Simulation summary

compound, space group, system, theory, remark, result
CdHg3S2Te2, R3m, "neutral Cd vacancy, 32-atom cell", DFT-HSE06, -, theoretical gap between filled and empty levels 0.000 eV
ZnO, P3m1, "Ag substituting for Zn (site 6 of 6), 16.7% Ag", PBEsol+D3(BJ), -, theoretical gap between filled and empty levels 0.000 eV
Ga7P3As2Sb2, Cm, "neutral F interstitial defect, periodic cell with 42 atoms", DFT (LDA), -, theoretical gap between filled and empty levels 0.000 eV
chalcopyrite CdSnAs2, I-42d, "Sb-on-As substitution, site fraction 1/16", DFT-HSE06, -, theoretical gap between filled and empty levels 0.175 eV
SrCaSi, P31m, -, SOGGA, -, theoretical gap between filled and empty levels 0.000 eV
PtGeTe, Pca21, "neutral Pt-on-Ge antisite, 24-atom cell", DFT-HSE06, -, theoretical gap between filled and empty levels 0.017 eV
CuInTe2, I-42d, "Bi-on-Te substitution, 25% Bi-doped", vdW-DF3-opt2, -, theoretical gap between filled and empty levels 0.000 eV
Mn3Al8CdSi, Cm, dopants far apart, DFT-HSE06, "doubtful: the moment doesn't fit the electron count, so bands are partly filled on this k-mesh", theoretical gap between filled and empty levels 0.000 eV; net spin moment of the cell 13.17 μB; largest spin moment on one atom 2.970 μB
MgHg2ZnS4, P3m1, "Cu-on-Hg substitution (site 2 of 2), site fraction 1/8", DFT-HSE06, -, theoretical gap between filled and empty levels 0.000 eV
In4Ga3Sb7, R3, "S-on-Sb substitution (site 2 of 3), site fraction 1/14", DFT-HSE06, -, theoretical gap between filled and empty levels 0.000 eV
Ga6PAs4Sb, Pm, "neutral Ga vacancy (next to 2 As, 1 P and 1 Sb), 24-atom cell", DFT-PBEsol, -, theoretical gap between filled and empty levels 0.000 eV
orthorhombic Sb2Se3, Pnma, "Ti-on-Sb substitution (3-fold site), site fraction 1/16", rev-vdW-DF2, -, theoretical gap between filled and empty levels 0.000 eV
Ga5AlN3Sb3, Cm, "neutral O interstitial defect, periodic cell with 36 atoms", vdW-DF-C09, -, theoretical gap between filled and empty levels 0.000 eV
B5P2As2Sb, R3m, "neutral As vacancy (site 2 of 2), periodic cell with 30 atoms", DFT-r2SCAN, -, theoretical gap between filled and empty levels 0.000 eV
LiNbO2, P63/mmc, "B-on-O substitution, site fraction 1/16", TASK, -, theoretical gap between filled and empty levels 0.000 eV
Ag3VTe4, P-43m, "Cd substituting for Ag, 1 in 12", r2SCAN+D3(BJ), -, theoretical gap between filled and empty levels 0.128 eV
AgNi2IO6, R3, -, WC, "doubtful: the moment doesn't fit the electron count, so bands are partly filled on this k-mesh", theoretical gap between filled and empty levels 0.000 eV
W2Mo2STe7, P1, "neutral Mo interstitial, 24-atom cell", DFT-HSE06, "doubtful: the moment doesn't fit the electron count, so bands are partly filled on this k-mesh", theoretical gap between filled and empty levels 0.000 eV; net spin moment of the cell 1 μB; largest spin moment on one atom 0.715 μB
cotunnite HfO2, Pnma, "Cu substituting for Hf, 12.5% Cu", CAM-B3LYP, -, theoretical gap between filled and empty levels 4.366 eV; net spin moment of the cell 1 μB; largest spin moment on one atom 0.512 μB
rock-salt InN, Fm-3m, "Mg substituting for In, 6.25% Mg", DFT-PBEsol, -, theoretical gap between filled and empty levels 0.000 eV
cooperite (PtS), -, "Mo-on-Pt substitution, 12.5% Mo-doped", PBEsol+SOC, "doubtful: the moment doesn't fit the electron count, so bands are partly filled on this k-mesh", theoretical gap between filled and empty levels 0.000 eV
powellite (CaMoO4), -, "Er-on-Mo substitution, site fraction 1/8", DFT-r2SCAN, -, theoretical gap between filled and empty levels 0.532 eV
coesite (SiO2), -, "Re-on-Si substitution (site 2 of 2), site fraction 1/8", M08-HX, -, theoretical gap between filled and empty levels 5.704 eV; net spin moment of the cell 1 μB; largest spin moment on one atom 0.990 μB
YInSnBr6, P312, "neutral Br vacancy, periodic cell with 27 atoms", DSH, -, theoretical gap between filled and empty levels 2.446 eV; net spin moment of the cell 1 μB; largest spin moment on one atom 0.311 μB
BiSb2Te3, P-3m1, "N-on-Te substitution (next to 3 Sb), site fraction 1/18", r2SCAN+rVV10, -, theoretical gap between filled and empty levels 0.000 eV
Ga2AlAs2Sb, P3m1, "Te substituting for As (site 1 of 4), 1 in 12", N12, -, theoretical gap between filled and empty levels 0.000 eV
Cd2Zn2SeTe3, P3m1, "Sb substituting for Te (site 2 of 3), 1 in 12", DFT-r2SCAN, "doubtful: the moment doesn't fit the electron count, so bands are partly filled on this k-mesh", theoretical gap between filled and empty levels 0.000 eV
LiLa2FeO6, R-3, "S substituting for O, 8.33% S", DFT-PBEsol, not the ground state, theoretical gap between filled and empty levels 0.091 eV
In7P2As2Sb3, I-4m2, "neutral As interstitial, 28-atom cell", optB88-vdW, -, theoretical gap between filled and empty levels 0.000 eV
MgGeSn2O6, R3, "Ga-on-Sn substitution (site 2 of 2), site fraction 1/8", evGW@r2SCAN, -, theoretical gap between filled and empty levels 2.142 eV
D019 Ti3Al, -, "Ni-on-Ti substitution, site fraction 1/18", DFT-HSE06, -, theoretical gap between filled and empty levels 0.000 eV
K4CdBi2, R-3m, "neutral Cd vacancy, periodic cell with 28 atoms", DFT (LDA), -, theoretical gap between filled and empty levels 0.000 eV